vapor-phase conversion of TaH3Br2 and SiH4 into TaH4Br and SiH3Br by exchange of ligands by ωB97X-D3(BJ) => length of the newly formed Ta–H bond in the first product 1.76 Å, MBO of the newly formed Ta–H bond in product 1 0.97, q_Hirshfeld(Ta) in product 1 0.56 e, distance between the newly bonded Si and Br atoms in the second product 2.21 Å, Mayer bond index for the Si-Br bond formed in the second product 1.13, Hirshfeld partial charge q(Si) in the second product 0.31 e